Relaxed structures from a DFT study of these cases:
- B on Si's site with added H near the interface of Si3N4 on Si(001)
- B on Si's site near the interface of Si3N4 on Si(001)

They can include metastable forms and reference structures, such as a clean host or a free molecule. Learned potentials proposed many of the starting structures, and made any amorphous part.

A periodic cell (BH18N72Si162, charge -1), relaxed in r2SCAN:
253
Lattice="11.5491 0 0 0 11.5491 0 0.5542 0.4135 28.1478" pbc="T T T"
N 6.855 3.516 0.03
Si 6.564 8.932 0.028
N 11.4 5.006 0.062
N 6.566 10.621 0.12
H 0.096 5.976 0.225
N 4.032 3.932 0.448
N 4.161 0.21 0.561
Si 9.714 0.443 0.793
Si 9.927 4.54 0.965
Si 9.717 8.449 0.967
Si 2.473 3.459 1.126
Si 5.631 3.797 1.208
Si 2.552 11.519 1.232
Si 2.811 7.732 1.333
Si 5.65 11.407 1.403
Si 5.209 7.835 1.545
Si 9.962 2.364 2.217
Si 2.119 5.669 2.342
Si 9.766 6.376 2.368
Si 5.877 5.81 2.509
Si 9.624 10.196 2.479
Si 5.982 1.92 2.578
Si 2.162 9.648 2.584
Si 2.263 1.815 2.699
Si 5.714 9.681 2.93
Si 8.025 2.18 3.732
Si 0.178 6.07 3.704
Si 0.196 2.166 3.793
Si 7.867 6.062 3.774
Si 0.093 9.9 3.772
Si 3.958 5.788 3.892
Si 7.819 9.863 3.96
Si 4.136 1.951 4.061
Si 3.84 9.752 4.228
Si 0.17 4.132 5.123
Si 7.918 4.101 5.132
Si 0.158 7.944 5.149
Si 0.155 0.245 5.201
Si 7.883 0.289 5.234
Si 4.036 3.952 5.315
Si 3.942 7.719 5.331
Si 7.844 7.901 5.251
Si 3.995 0.145 5.502
Si 9.814 4.1 6.54
Si 9.8 0.216 6.612
Si 2.05 4.066 6.581
Si 6.007 4.067 6.584
Si 2.011 7.876 6.626
Si 5.922 7.863 6.619
Si 9.801 7.891 6.567
Si 2.002 0.233 6.698
Si 6.002 0.217 6.698
Si 9.798 2.189 7.935
Si 2.023 2.187 8
Si 5.963 2.181 7.999
Si 2.037 5.971 7.986
Si 5.954 5.967 7.999
Si 9.796 5.997 7.971
Si 2.055 9.801 7.988
Si 5.96 9.788 7.991
Si 9.799 9.807 7.963
Si 3.99 2.197 9.312
Si 7.896 2.196 9.339
Si 3.986 6.007 9.326
Si 4.004 9.819 9.323
Si 11.672 2.197 9.369
Si 7.872 6.01 9.365
Si 11.697 5.987 9.377
Si 7.879 9.786 9.352
Si 11.707 9.794 9.371
Si 3.995 0.231 10.616
Si 7.881 0.226 10.619
Si 11.707 0.225 10.649
Si 3.976 4.109 10.709
Si 7.882 4.11 10.749
Si 3.985 7.91 10.74
Si 11.703 4.107 10.772
Si 7.849 7.903 10.795
Si 11.711 7.884 10.788
Si 5.935 0.278 11.93
Si 2.09 0.264 11.992
Si 9.786 11.712 11.984
Si 2.091 4.125 12.138
Si 9.799 4.097 12.144
Si 5.903 4.155 12.054
Si 2.095 7.926 12.183
Si 9.785 7.854 12.16
Si 5.876 7.957 12.158
Si 9.843 2.068 13.32
Si 5.906 2.183 13.303
Si 2.136 2.15 13.41
Si 9.77 9.834 13.412
Si 2.021 9.955 13.418
Si 5.857 10.011 13.387
Si 5.883 6.008 13.549
Si 2.131 5.999 13.621
Si 9.808 5.966 13.625
Si 7.862 2.05 14.537
Si 11.739 1.954 14.697
Si 7.804 9.812 14.697
Si 3.916 10.321 14.75
Si 4.074 2.33 14.777
Si 11.659 9.892 14.821
Si 7.8 5.904 14.924
Si 11.769 5.95 15.026
Si 4.046 6.099 15.089
Si 4.082 8.398 15.98
Si 7.744 11.774 15.959
Si 7.923 3.786 16.061
Si 11.785 3.783 16.106
Si 7.731 7.927 16.147
Si 11.833 8.028 16.257
Si 11.612 11.75 16.31
Si 3.81 0.71 16.44
Si 4.134 4.013 16.464
H 9.568 9.786 17.184
Si 9.834 3.146 17.264
Si 9.719 8.293 17.293
Si 9.564 0.695 17.369
Si 2.332 8.843 17.419
Si 5.91 11.793 17.427
N 2.492 1.403 17.502
Si 2.099 3.205 17.468
Si 5.873 8.619 17.475
Si 6.242 3.284 17.631
B 1.461 0.303 17.909
N 6.017 10.216 18.204
N 2.031 10.392 18.279
N 6.306 1.622 18.463
N 2.796 7.495 18.494
N 5.656 7.445 18.74
N 9.845 3.99 18.837
H 6.409 6.766 18.811
H 11.615 7.063 18.778
N 1.496 4.213 18.899
H 6.768 10.18 18.906
N 6.726 4.367 18.953
N 4.097 5.116 19.398
Si 4.184 6.862 19.378
Si 1.363 7.299 19.441
N 11.054 9.848 19.464
Si 9.794 11.078 19.488
Si 9.789 8.632 19.6
Si 8.296 4.05 19.671
Si 11.412 4.076 19.679
Si 1.188 10.139 19.795
Si 0.49 1.031 20.089
N 8.626 9.918 20.071
Si 6.445 1.701 20.214
Si 5.44 4.327 20.179
Si 2.551 4.82 20.176
N 1.562 8.665 20.498
N 10.409 0.595 20.626
N 7.861 2.606 20.614
N 11.925 2.677 20.554
N 5.155 2.733 20.72
N 1.772 6.256 20.683
H 9.838 1.395 20.878
H 3.977 10.211 20.884
N 9.323 7.678 20.993
H 6.102 8.645 21.033
N 1.5 11.416 20.964
N 8.453 5.01 21.099
N 11.034 4.942 21.2
N 4.133 7.168 21.163
N 6.006 0.54 21.478
Si 2.53 7.671 21.474
H 6.528 5.856 21.606
Si 8.324 9.118 21.595
N 5.816 5.137 21.66
Si 9.689 6.072 21.669
N 3.115 4.348 21.771
N 6.596 9.151 21.769
N 3.995 10.375 21.893
Si 11.261 3.364 21.968
Si 8.315 3.563 22.001
Si 4.904 1.774 22.136
Si 4.29 5.7 22.179
N 3.198 1.539 22.34
Si 5.705 10.545 22.276
Si 2.652 11.434 22.261
N 9.785 2.75 22.408
H 11.586 8.719 22.447
Si 2.528 3.071 22.79
H 11.031 11.496 22.793
N 11.312 7.934 23.028
N 2.4 8.055 23.071
N 0.84 2.974 23.159
N 8.959 9.478 23.224
N 9.348 6.343 23.418
N 7.985 3.765 23.716
N 5.455 2.002 23.804
Si 9.828 8.032 23.818
N 10.906 11.46 23.809
N 8.232 0.901 23.854
Si 9.105 2.376 23.912
N 4.228 5.921 23.892
Si 1.109 7.399 23.909
N 2.138 10.812 23.856
N 1.374 5.755 24.04
N 6.055 10.795 23.991
H 4.456 7.891 24.215
Si 9.239 11.032 24.162
N 3.087 3.498 24.342
Si 2.679 9.206 24.295
Si 6.595 0.849 24.432
H 0.601 5.228 24.43
Si 8.411 5.281 24.47
Si 2.834 5.172 24.71
N 4.308 8.781 24.682
Si 11.998 2.711 24.794
Si 0.81 11.5 24.775
N 7.064 6.269 24.87
Si 4.471 2.767 25.043
Si 5.509 5.611 24.989
N 10.293 2.469 25.067
N 1.411 8.39 25.311
Si 5.558 9.741 25.269
N 1.295 1.459 25.521
N 10.108 8.361 25.547
N 5.241 4.112 25.769
N 8.821 10.804 25.849
N 11.962 4.06 25.856
N 9.122 4.838 26.012
N 6.585 0.979 26.179
Si 10.331 3.687 26.236
N 11.902 10.679 26.153
N 3.93 1.707 26.298
N 6.991 8.812 26.276
Si 11.676 9 26.255
Si 8.831 9.193 26.344
Si 6.78 7.046 26.425
N 2.818 5.316 26.454
N 5.204 6.493 26.544
N 4.761 10.549 26.516
Si 2.309 1.696 26.921
Si 5.041 0.609 26.985
Si 4.445 5.042 27.043
H 4.033 10.016 26.974
Si 8.012 11.912 27.018
Si 1.419 4.555 27.122
H 10.322 3.242 27.63
Si 8.588 5.055 27.672
N 7.798 6.556 27.676
Si 12.006 11.049 27.825
N 9.042 1.311 27.886
N 2.059 3.168 27.918
N 11.611 9.216 28.031
N 2.042 11.87 27.991
H 7.74 2.958 28.124
H 8.387 7.289 28.063
H 2.985 8.334 28.05
N 8.846 8.976 28.058

A periodic cell (BH18N72Si162, net moment 1 μB), relaxed in r2SCAN:
253
Lattice="11.5491 0 0 0 11.5491 0 0.5542 0.4135 28.1478" pbc="T T T"
N 6.861 3.524 0.03
Si 6.564 8.943 0.039
N 11.403 5.022 0.088
N 6.559 10.631 0.122
H 0.106 5.987 0.266
N 4.038 3.934 0.461
N 4.159 0.217 0.571
Si 9.716 0.451 0.8
Si 9.924 4.551 0.975
Si 9.719 8.461 0.969
Si 2.48 3.459 1.143
Si 5.64 3.796 1.214
Si 2.55 11.517 1.238
Si 2.814 7.723 1.334
Si 5.648 11.409 1.411
Si 5.212 7.83 1.547
Si 9.967 2.364 2.221
Si 2.125 5.661 2.351
Si 9.769 6.383 2.376
Si 5.884 5.804 2.512
Si 9.632 10.198 2.486
Si 5.99 1.914 2.58
Si 2.165 9.636 2.584
Si 2.267 1.805 2.708
Si 5.717 9.674 2.932
Si 8.034 2.16 3.731
Si 0.181 6.052 3.708
Si 0.2 2.146 3.795
Si 7.873 6.047 3.777
Si 0.098 9.879 3.776
Si 3.967 5.769 3.896
Si 7.825 9.845 3.958
Si 4.145 1.929 4.062
Si 3.843 9.731 4.228
Si 0.178 4.107 5.122
Si 7.927 4.077 5.126
Si 0.162 0.221 5.204
Si 7.891 0.267 5.233
Si 0.163 7.921 5.153
Si 7.85 7.883 5.25
Si 4.046 3.927 5.313
Si 3.949 7.696 5.33
Si 4.004 0.12 5.503
Si 9.823 4.06 6.532
Si 9.805 0.179 6.613
Si 2.06 4.031 6.575
Si 6.021 4.031 6.576
Si 2.019 7.843 6.624
Si 5.932 7.834 6.615
Si 9.804 7.856 6.568
Si 2.01 0.2 6.698
Si 6.012 0.184 6.696
Si 9.806 2.151 7.931
Si 5.976 2.145 7.994
Si 2.035 2.152 7.996
Si 2.05 5.931 7.976
Si 5.97 5.93 7.983
Si 9.803 5.949 7.96
Si 2.064 9.765 7.986
Si 5.971 9.753 7.989
Si 9.801 9.767 7.965
Si 4.004 2.154 9.306
Si 7.907 2.151 9.337
Si 4.006 5.955 9.303
Si 4.016 9.772 9.317
Si 11.682 2.152 9.361
Si 7.883 5.947 9.354
Si 11.705 5.933 9.357
Si 7.882 9.737 9.36
Si 11.713 9.744 9.364
Si 4.012 0.184 10.604
Si 7.887 0.183 10.62
Si 11.714 0.175 10.636
Si 3.994 4.067 10.696
Si 4.011 7.847 10.714
Si 7.874 4.055 10.756
Si 11.71 4.06 10.76
Si 7.868 7.829 10.781
Si 11.723 7.821 10.766
Si 5.942 0.221 11.934
Si 2.1 0.204 11.968
Si 9.8 11.671 11.98
Si 2.107 4.081 12.11
Si 5.897 4.071 12.079
Si 9.803 4.063 12.129
Si 2.117 7.833 12.138
Si 5.901 7.839 12.134
Si 9.804 7.794 12.146
Si 9.809 2.039 13.301
Si 5.855 2.102 13.348
Si 2.077 9.858 13.345
Si 5.947 9.889 13.311
Si 2.144 2.104 13.36
Si 9.801 9.781 13.392
Si 2.141 5.932 13.617
Si 5.87 5.912 13.583
Si 9.808 5.92 13.624
Si 7.842 2.009 14.542
Si 11.749 1.997 14.627
Si 4.019 10.074 14.627
Si 7.85 9.748 14.689
Si 3.991 2.144 14.838
Si 11.733 9.806 14.751
Si 7.805 5.845 14.934
Si 11.776 5.923 15.017
Si 4.015 5.927 15.141
Si 7.814 11.717 15.944
Si 4.111 8.239 15.978
Si 7.871 3.736 16.081
Si 11.734 3.773 16.109
Si 11.746 11.733 16.105
Si 7.764 7.872 16.151
Si 3.804 0.282 16.26
Si 11.844 7.997 16.26
Si 3.995 3.781 16.581
H 9.603 9.79 17.14
Si 9.699 0.664 17.279
Si 9.804 3.14 17.278
Si 9.736 8.301 17.308
Si 2.358 8.776 17.393
Si 5.942 11.708 17.397
Si 5.9 8.54 17.47
Si 6.174 3.215 17.643
B 2.034 11.769 17.603
Si 1.826 3.203 17.723
N 6.041 10.141 18.191
N 2.051 10.382 18.227
N 1.617 1.491 18.426
N 6.268 1.55 18.455
N 2.796 7.496 18.528
N 5.674 7.387 18.749
H 6.392 6.668 18.794
N 9.818 3.988 18.864
N 6.664 4.336 18.939
N 1.369 4.457 18.923
H 11.606 7.178 18.859
H 6.775 10.116 18.91
N 4.035 5.118 19.42
Si 4.189 6.855 19.4
N 11.123 9.878 19.443
Si 9.911 11.139 19.396
Si 1.371 7.355 19.501
Si 9.818 8.699 19.615
Si 8.241 4.06 19.662
Si 11.352 4.222 19.741
Si 1.232 10.172 19.787
Si 0.774 1.326 20.031
N 8.737 10.057 20.118
N 10.657 0.844 20.229
Si 6.421 1.688 20.211
Si 5.384 4.314 20.18
Si 2.488 4.893 20.234
H 10.044 1.633 20.404
N 1.648 8.748 20.518
N 7.837 2.61 20.601
N 0.506 2.886 20.633
N 5.119 2.717 20.701
N 1.753 6.339 20.769
N 1.581 11.529 20.831
H 4.003 10.251 20.872
N 9.301 7.744 20.985
H 6.129 8.665 21.032
N 8.41 5.035 21.081
N 4.158 7.183 21.178
N 10.974 5.044 21.254
N 5.998 0.561 21.498
Si 2.576 7.73 21.509
H 6.524 5.811 21.6
Si 8.349 9.201 21.599
N 5.79 5.117 21.658
Si 9.616 6.133 21.676
N 6.622 9.211 21.737
N 3.093 4.383 21.796
N 3.994 10.397 21.884
Si 11.261 3.459 22.024
Si 8.313 3.574 21.984
Si 4.896 1.797 22.151
Si 4.289 5.713 22.202
Si 2.66 11.475 22.234
Si 5.706 10.57 22.287
N 3.183 1.576 22.354
N 9.794 2.757 22.372
H 11.592 8.771 22.493
Si 2.515 3.109 22.819
H 11.034 11.554 22.798
N 11.309 7.964 23.039
N 2.408 8.08 23.098
N 0.832 3.03 23.202
N 8.968 9.525 23.23
N 9.304 6.399 23.414
N 8.002 3.794 23.697
N 5.449 2.028 23.812
Si 9.822 8.07 23.827
N 2.108 10.838 23.809
N 10.899 11.508 23.808
N 8.23 0.932 23.853
Si 9.115 2.4 23.895
N 4.223 5.946 23.909
Si 1.108 7.425 23.922
N 6.057 10.818 23.998
N 1.364 5.783 24.077
H 4.442 7.915 24.232
Si 9.234 11.068 24.175
Si 2.674 9.242 24.307
Si 6.595 0.875 24.44
N 3.089 3.526 24.361
H 0.599 5.267 24.504
Si 8.398 5.311 24.471
Si 2.83 5.199 24.737
N 4.306 8.816 24.683
Si 11.995 2.739 24.828
Si 0.806 11.533 24.773
N 7.05 6.29 24.879
Si 5.499 5.634 25.01
N 10.288 2.502 25.062
Si 4.471 2.79 25.061
N 1.41 8.427 25.317
Si 5.561 9.763 25.28
N 1.299 1.481 25.529
N 10.104 8.387 25.551
N 5.242 4.133 25.785
N 11.953 4.08 25.891
N 8.817 10.828 25.854
N 9.115 4.869 26.007
N 11.897 10.706 26.147
N 6.583 1 26.185
Si 10.313 3.712 26.243
N 3.93 1.726 26.309
N 6.988 8.831 26.279
Si 11.671 9.028 26.259
Si 6.775 7.066 26.437
Si 8.826 9.215 26.352
N 2.817 5.332 26.478
N 4.754 10.572 26.517
N 5.198 6.513 26.562
Si 2.311 1.711 26.937
Si 5.041 0.627 26.996
H 4.04 10.031 26.987
Si 8.008 11.93 27.029
Si 4.445 5.058 27.064
Si 1.419 4.57 27.152
H 10.274 3.247 27.627
Si 8.586 5.073 27.676
N 7.796 6.574 27.684
Si 12.003 11.069 27.825
N 9.04 1.32 27.899
N 2.06 3.178 27.934
N 11.608 9.239 28.027
N 2.042 11.879 27.994
H 7.753 2.969 28.124
H 8.388 7.303 28.071
H 2.985 8.319 28.052
N 8.846 8.993 28.063

A periodic cell (BH18N72Si162, net moment 1 μB), relaxed in r2SCAN:
253
Lattice="11.5491 0 0 0 11.5491 0 0.5542 0.4135 28.1478" pbc="T T T"
N 6.856 3.525 0.036
Si 6.566 8.947 0.047
N 11.397 5.036 0.1
N 6.568 10.634 0.126
H 0.105 5.997 0.291
N 4.038 3.952 0.464
N 4.166 0.219 0.567
Si 9.722 0.458 0.802
Si 9.92 4.559 0.988
Si 9.727 8.464 0.971
Si 2.483 3.473 1.149
Si 5.636 3.801 1.219
Si 2.56 11.522 1.239
Si 2.818 7.729 1.327
Si 5.653 11.414 1.411
Si 5.213 7.833 1.547
Si 9.97 2.369 2.222
Si 2.128 5.67 2.347
Si 9.772 6.392 2.382
Si 5.888 5.809 2.513
Si 9.637 10.203 2.482
Si 5.992 1.917 2.579
Si 2.171 9.641 2.578
Si 2.276 1.81 2.703
Si 5.722 9.678 2.93
Si 8.038 2.161 3.725
Si 0.188 6.057 3.704
Si 0.209 2.147 3.787
Si 7.876 6.051 3.776
Si 0.106 9.884 3.767
Si 3.969 5.773 3.891
Si 7.831 9.847 3.953
Si 4.149 1.929 4.06
Si 3.847 9.733 4.223
Si 0.191 4.107 5.107
Si 7.936 4.078 5.117
Si 0.173 7.927 5.142
Si 0.172 0.224 5.195
Si 7.899 0.269 5.226
Si 7.858 7.887 5.244
Si 4.052 3.927 5.302
Si 3.955 7.699 5.323
Si 4.011 0.12 5.498
Si 9.838 4.055 6.512
Si 9.816 0.178 6.601
Si 2.068 4.03 6.564
Si 6.027 4.031 6.559
Si 2.025 7.846 6.615
Si 5.938 7.836 6.603
Si 9.817 7.858 6.553
Si 2.018 0.201 6.691
Si 6.02 0.185 6.687
Si 9.823 2.15 7.914
Si 9.827 5.943 7.93
Si 5.987 2.148 7.98
Si 2.047 2.153 7.988
Si 2.059 5.93 7.959
Si 5.979 5.927 7.961
Si 2.072 9.766 7.977
Si 5.98 9.754 7.976
Si 9.814 9.766 7.951
Si 4.019 2.156 9.295
Si 7.922 2.152 9.313
Si 7.907 5.934 9.305
Si 11.718 5.926 9.341
Si 4.015 5.955 9.281
Si 7.894 9.733 9.34
Si 4.026 9.774 9.304
Si 11.695 2.149 9.351
Si 11.722 9.743 9.355
Si 4.026 0.184 10.592
Si 7.903 0.185 10.593
Si 11.725 0.174 10.628
Si 4.008 4.073 10.679
Si 7.903 4.061 10.722
Si 11.726 4.056 10.749
Si 4.022 7.844 10.692
Si 7.892 7.802 10.727
Si 11.734 7.812 10.747
Si 5.965 0.225 11.911
Si 2.115 0.205 11.956
Si 5.928 4.086 12.034
Si 9.803 11.679 11.963
Si 2.124 4.071 12.099
Si 9.816 4.058 12.113
Si 2.128 7.825 12.117
Si 5.937 7.803 12.073
Si 9.806 7.779 12.112
Si 6.017 9.845 13.227
Si 9.829 2.044 13.296
Si 5.879 2.129 13.3
Si 2.094 9.85 13.32
Si 9.812 9.765 13.342
Si 2.151 2.097 13.359
Si 2.16 5.924 13.598
Si 5.884 5.907 13.559
Si 9.827 5.918 13.607
Si 7.843 2.042 14.52
Si 4.1 9.972 14.516
Si 11.754 1.997 14.632
Si 7.878 9.77 14.667
Si 11.718 9.826 14.699
Si 4.027 2.149 14.796
Si 7.82 5.854 14.912
Si 11.798 5.925 15.002
Si 4.031 5.875 15.129
Si 4.17 8.184 15.933
Si 7.797 11.749 15.918
Si 4.077 11.745 16.041
Si 7.838 3.765 16.075
Si 11.727 3.784 16.108
Si 7.789 7.885 16.134
Si 11.65 11.715 16.086
Si 0.412 8.025 16.209
Si 3.945 3.718 16.608
Si 9.627 0.774 17.214
Si 9.834 8.351 17.166
Si 9.774 3.205 17.26
H 9.624 9.832 17.282
Si 2.492 8.854 17.375
Si 5.991 11.703 17.391
Si 5.929 8.531 17.464
Si 6.142 3.223 17.642
Si 1.71 3.09 17.779
B 1.12 11.526 17.849
N 6.066 10.133 18.185
N 2.331 10.414 18.165
N 1.292 1.477 18.48
N 6.243 1.554 18.457
N 2.837 7.561 18.526
H 6.353 6.609 18.727
H 11.643 7.149 18.693
N 5.705 7.394 18.769
N 11.641 10.753 18.833
N 9.791 4.005 18.875
N 1.332 4.415 18.949
H 6.743 10.108 18.948
N 6.647 4.338 18.951
Si 10.061 11.261 19.293
N 4.015 5.156 19.416
Si 4.189 6.892 19.405
Si 1.354 7.403 19.399
Si 9.56 8.399 19.508
Si 8.221 4.042 19.682
Si 1.48 10.307 19.718
Si 11.323 4.188 19.776
Si 0.638 1.275 20.122
N 9.143 9.948 20.083
Si 6.394 1.717 20.207
Si 5.358 4.354 20.186
Si 2.453 4.93 20.212
N 10.545 0.784 20.487
N 1.465 8.8 20.452
N 7.825 2.593 20.616
N 5.108 2.76 20.717
N 0.442 2.867 20.692
N 1.695 6.391 20.691
H 9.938 1.469 20.92
H 6.264 8.791 20.896
H 4.04 10.352 20.874
N 1.661 11.571 20.898
N 9.18 7.636 20.98
N 8.371 4.998 21.118
N 4.087 7.251 21.164
N 10.948 5.045 21.285
Si 2.477 7.784 21.447
N 5.998 0.614 21.511
H 6.494 5.859 21.613
Si 8.468 9.23 21.6
N 6.746 9.366 21.587
N 5.738 5.189 21.653
Si 9.576 6.069 21.721
N 3.043 4.448 21.794
N 4.031 10.428 21.894
Si 8.281 3.542 22.012
Si 11.24 3.473 22.068
Si 4.906 1.847 22.176
Si 4.235 5.784 22.196
Si 5.745 10.62 22.267
Si 2.705 11.526 22.279
N 3.207 1.63 22.405
N 9.774 2.767 22.42
H 11.55 8.78 22.501
Si 2.505 3.155 22.826
H 11.047 11.57 22.806
N 11.279 7.947 23.014
N 2.359 8.134 23.046
N 0.825 3.058 23.236
N 9.007 9.523 23.232
N 9.296 6.38 23.447
N 7.972 3.785 23.731
N 5.469 2.046 23.835
N 2.147 10.874 23.842
N 10.921 11.517 23.819
N 8.241 0.93 23.869
Si 9.104 2.41 23.94
N 4.2 5.995 23.914
Si 1.095 7.444 23.9
Si 9.823 8.047 23.854
N 6.081 10.815 23.986
N 1.357 5.807 24.081
H 4.425 7.912 24.232
Si 9.262 11.08 24.193
Si 2.671 9.261 24.285
Si 6.604 0.878 24.45
N 3.097 3.565 24.365
H 0.591 5.295 24.507
Si 8.373 5.301 24.5
Si 2.821 5.23 24.75
N 4.301 8.828 24.657
Si 0.827 11.552 24.788
Si 11.991 2.755 24.854
N 7.039 6.304 24.886
Si 5.48 5.667 25.01
N 10.285 2.506 25.098
Si 4.472 2.815 25.068
N 1.404 8.444 25.292
Si 5.557 9.768 25.267
N 1.304 1.501 25.547
N 10.108 8.385 25.562
N 5.234 4.166 25.788
N 11.946 4.103 25.907
N 8.831 10.826 25.861
N 9.103 4.869 26.028
N 6.591 0.998 26.191
N 11.906 10.716 26.153
N 3.937 1.746 26.316
Si 10.312 3.724 26.27
N 6.992 8.839 26.278
Si 11.68 9.038 26.261
Si 6.768 7.079 26.447
Si 8.828 9.214 26.362
N 2.808 5.36 26.491
N 4.753 10.583 26.502
N 5.184 6.544 26.566
Si 2.318 1.729 26.948
Si 5.043 0.636 26.994
H 4.028 10.049 26.961
Si 8.015 11.931 27.035
Si 4.439 5.085 27.072
Si 1.416 4.59 27.165
H 10.285 3.262 27.655
Si 8.577 5.079 27.694
N 7.785 6.578 27.693
Si 12.011 11.078 27.831
N 9.047 1.326 27.897
N 2.062 3.195 27.94
H 2.992 8.327 28.044
N 11.614 9.243 28.028
N 2.05 11.89 27.997
H 7.751 2.971 28.131
H 8.375 7.306 28.086
N 8.849 8.991 28.069
